Calculated properties

At the PBEsol level, ordered Si2.5Ge0.5C2 [No. 8] shows a length of lattice vector a of 10.79 Å, a unit-cell parameter b of 3.158 Å, a lattice constant c of 8.026 Å, a calculated density of 3.627 g cm⁻³, an average nearest-neighbour interatomic distance of 1.941 Å and a β angle of the conventional unit cell of 119.1 °.

According to PBEsol, NaLaRu2O6 [No. 123] (remark: doubtful: it includes the strain energy of another functional's geometry) has a formation energy per atom of -1.84 eV/atom.

According to PBE0, ordered Ba0.5Sr0.25Ca0.25TiO3 [No. 139] ((110) biaxial strain, ε = +1%) has a theoretical Eg (direct) of 4.100 eV.

At the PBEsol level, Mo4Se7S [Cm] (remark: doubtful: it includes the strain energy of another functional's geometry) shows a formation energy per atom of -0.69 eV/atom.

At the LDA level, CoCuIn [P3m1] (-1% biaxial strain in the (0001) plane) shows an average DOS within approximately ±0.2 eV of the Fermi level of 0.723 states/eV per atom, an E_strain of 3.021 meV atom⁻¹ and a mean in-plane stress (negative in compression) of -3.511 GPa.

At the PBE level, FeCo9 [No. 38] ([010] axis strained uniaxially by -3%) shows an average DOS within approximately ±0.2 eV of the Fermi level of 0.941 states/eV per atom, a spin polarization near the Fermi level of -64.74 %, a largest local spin magnetic moment μ_spin of 2.486 Bohr magnetons, an E_strain of 8.533 meV atom⁻¹ and a σ (uniaxial, tension positive) of -8.799 GPa.

At the rev-vdW-DF2 level, Sc2Ge2Te5 [No. 164] ((0001) biaxial strain, ε = +1.6%) shows an E_strain of 3.532 meV atom⁻¹ and a mean in-plane stress (negative in compression) of 1.251 GPa.

According to MACE-MPA-0 (machine-learned potential), TaNb3CB3 [No. 160] has a bulk modulus B0 of 294 GPa.